Simulation summary

Crystal, Symmetry, Method, Minimum interatomic distance [angstrom]
ZrTiO4, P21, DFT (r2SCAN), 1.836
monoclinic Al2 O7 Si2, "C2/m, no. 12", hybrid DFT (HSE06), 1.579
ZnSeF, C2, hybrid DFT (HSE06), 1.928
monoclinic NiCo2Se4 (nickel cobalt selenide), "C2/m, no. 12", DFT (PBEsol), 2.319